Calculated properties

## HfCoNiSi2(100) surface in I-4m2, 5.5 Å film
DFT-PBEsol results
remark: doubtful: the cell's symmetry or starting geometry may have kept it from a lower structure
surface energy per unit area: 2.65 J/m^2

## In2AlP3 in P-3m1, (10-10) surface, 6.6 Å film
PET-OMAD-S (machine-learned potential) results
surface energy per unit area: 0.60 J/m^2

## OsRhAl2(110) surface in Fm-3m, 16.9 Å film
DFT-PBEsol results
surface energy per unit area: 2.60 J/m^2

## AgAl in R-3m, (11-20) surface, 7.4 Å film
PET-MAD-S 1.6 (machine-learned potential) results
surface energy per unit area: 1.06 J/m^2

## NiCuAl in P3m1, (11-20) surface, 4.0 Å film
PET-OMat-S (machine-learned potential) results
surface energy per unit area: 1.65 J/m^2

## CoNi3Si4(100) surface in P21/m, 7.7 Å film
MACE-MPA-0 (machine-learned potential) results
surface energy per unit area: 1.82 J/m^2

## iron orthoniobate (FeNbO4) in Cmmm, (010) surface plane, 6.7 Å film
DFT-PBEsol results
remark: not the ground state
surface energy per unit area: 0.23 J/m^2

## FeCo2Ni2(110) surface in I4/mmm, 7.0 Å film
DFT-PBE results
surface energy per unit area: 2.30 J/m^2

## WMoN(110) surface in P2/m, 4.9 Å film
MACE-MPA-0 (machine-learned potential) results
surface energy per unit area: 1.59 J/m^2

## Ti2Ga(10-10) surface in P63/mmc, 11.6 Å film
PET-OMat-S (machine-learned potential) results
surface energy per unit area: 1.98 J/m^2

## cubic tantalum monocarbide(110) surface, 11.1 Å film
vdW-DF-cx results
remark: doubtful: it includes the strain energy of another functional's geometry
surface energy per unit area: 3.82 J/m^2
experimental value: TaC (phase not stated): mean surface energy 1.29 J/m² (1373 K)

## TaNbP2 in Imm2, (010) surface, 8.3 Å film
PET-OMat-S+D3(BJ) (machine-learned potential) results
surface energy per unit area: 3.44 J/m^2

## AlSb in F-43m, (110) surface, 10.9 Å film
DFT-PBEsol results
surface energy per unit area: 0.63 J/m^2

## barium disilicide (BaSi2) in P6/mmm, (11-20) surface plane, 8.2 Å film
PET-MAD-S 1.6 (machine-learned potential) results
surface energy per unit area: 0.40 J/m^2

## Ta2NbIr in Fm-3m, (110) surface, 6.8 Å film
DFT-PBEsol results
surface energy per unit area: 2.87 J/m^2

## Al2NP(11-20) surface in R3m, 6.9 Å film
DFT-PBEsol results
surface energy per unit area: 0.58 J/m^2

## MnCo3(110) surface in P4/mmm, 7.9 Å film
PET-OMat-S (machine-learned potential) results
surface energy per unit area: 2.24 J/m^2

## Ge5SSe2Te2(010) surface in Cm, 4.0 Å film
DFT (LDA) results
remark: doubtful: it includes the strain energy of another functional's geometry
surface energy per unit area: 0.33 J/m^2

## lautite (CuAsS), (010) surface plane, 7.5 Å film
WC results
remark: doubtful: it includes the strain energy of another functional's geometry
surface energy per unit area: 0.50 J/m^2

## HfMoSi in Pnma, (001) surface, 8.1 Å film
DFT-PBE results
surface energy per unit area: 2.42 J/m^2

## SnGeSSe(11-20) surface in R3m, 8.0 Å film
r²SCAN+rVV10 results
remark: doubtful: it includes the strain energy of another functional's geometry
surface energy per unit area: 0.35 J/m^2

## LuThAl6(11-20) surface in P-6m2, 6.3 Å film
DFT-r2SCAN results
surface energy per unit area: 1.44 J/m^2

## rutile vanadium dioxide(100) surface in P42/mnm, 4.5 Å film
DFT-PBEsol results
surface energy per unit area: 0.84 J/m^2

## zinc germanium nitride (ZnGeN2) in R3m, (11-20) surface plane, 4.8 Å film
DFT-PBEsol results
surface energy per unit area: 1.50 J/m^2

## V2Cl(001) surface in C222, 23.0 Å film
DFT (LDA) results
remark: doubtful: it includes the strain energy of another functional's geometry
surface energy per unit area: 4.41 J/m^2

## Ti2CoCu(010) surface in P21/m, 7.5 Å film
PET-OMat-S (machine-learned potential) results
surface energy per unit area: 2.06 J/m^2

## zinc silicon nitride (ZnSiN2) in R3m, (11-20) surface plane, 6.1 Å film
PET-OMat-S (machine-learned potential) results
surface energy per unit area: 1.08 J/m^2

## SrLaBi(100) surface in I4/mmm, 7.3 Å film
PET-MAD-S 1.6 (machine-learned potential) results
surface energy per unit area: 0.70 J/m^2

## RuCo2(100) surface in C2/m, 9.0 Å film
DFT (LDA) results
remark: doubtful: it includes the strain energy of another functional's geometry
surface energy per unit area: 3.26 J/m^2

## ZrTi3N4(110) surface in P4/mmm, 4.3 Å film
MACE-MPA-0 (machine-learned potential) results
surface energy per unit area: 1.39 J/m^2

## B1 scandium antimonide(001) surface, 14.7 Å film
DFT-PBE results
surface energy per unit area: 0.53 J/m^2

## Fe3Ni2 in R-3m, (0001) surface, 4.1 Å film
DFT (LDA) results
remark: doubtful: it includes the strain energy of another functional's geometry
surface energy per unit area: 3.14 J/m^2